First-principles data

Compound	Theory	Remark	Result
rhombohedral PdCoO₂(0001)/rhombohedral Y₆WO₁₂(101̄1) stack	r²SCAN+rVV10	this method failed a lab check: work of separation	interface separation energy 1.97 J/m^2
I-42d MgGeAs2(110) on I-42d ZnGeAs2(110)	r²SCAN+rVV10	-	interface separation energy 1.62 J/m^2; minimum interfacial distance 2.42 angstrom; interface dipole potential step ΔV -0.274 eV